First-principles data

With r2SCAN, we obtain for MgPt (P6₃/mmc) a calculated density of 9.70 g/cm^3, an energy relative to competing phases of 259 meV atom⁻¹, an atomization energy per atom of 4.35 eV/atom and a D(E_F) of 0.24 per eV per atom. With r2SCAN, we obtain for Cu₆MnTa (Fm3̄m) a modulus of rigidity of 43 GPa and a Young's modulus of 118 GPa. Calculations on TiSi3C4 (R3m) with r2SCAN yield a modulus of rigidity of 134 GPa and a Young's modulus of 334 GPa. Calculations on BiCa₁₆FO₃₁Si₇ (Cm) with PBE0 yield a calculated energy gap of 6.2 eV. Calculations on Mg9HgAl4Se16 (P-3m1) with HSE06 yield a calculated energy gap of 1.0 eV. With r2SCAN, we obtain for half-Heusler CoMnSb (F4̄3m) a volume per atom of 17 Å3/atom. Calculations on ISi₁₅Ti₄₈ (P6̄m2) (spin-restricted) with r2SCAN yield a calculated density of 4.74 g/cm^3, an atomization energy per atom of 5.04 eV/atom and a D(E_F) of 0.868 per eV per atom. With r2SCAN, with faces that a learned potential relaxed and DFT didn't, we obtain for Nb₃₁S₄Se₄ (C2/m) a formation energy of a 5 nm nanoparticle from MLIP-relaxed slabs (no DFT relaxation) of -0.211 eV/atom.